Crystal  Space group  Method  Cell volume per atom [Å³ per atom]
ScAlP2  No. 160  PET-OMat-S (machine-learned potential)  23.5